Computed values

* SiCl₄ on the Ru(0001) surface covered by one monolayer of H occupying fcc threefold hollows, coverage 0.99 per nm², intact: rev-vdW-DF2 (remark: not checked against measurements) ΔE_ads (negative means binding) -0.37 eV
* atomic N adsorbed on fluorinated rutile SnO2(110), with 4.7 terminal F and 4.7 bridging F per nm², coverage 0.78 per nm²: rev-vdW-DF2//r2SCAN+rVV10 (remark: not checked against measurements; depends on the slab's thickness; at best metastable, as a reacted form is lower in r2SCAN+rVV10) ΔE_ads (negative means binding) -0.09 eV, adsorption energy E_ads, with ½ E(N₂) as the adsorbate reference 5.07 eV